Computed values

Li2ScInS4 (P2/m) was studied in r²SCAN, where its nearest-neighbour Sc–S distance equals 2.59 Å, its nearest-neighbour In–S distance equals 2.61 Å and its nearest-neighbour Li–S distance equals 2.64 Å.

Within r²SCAN, Sc6MgAg5 (Immm) is found to have an avg. Bader charge (Sc) of 1.47 e, an avg. Bader charge (Mg) of 0.92 e and an avg. Bader charge (Ag) of -1.95 e.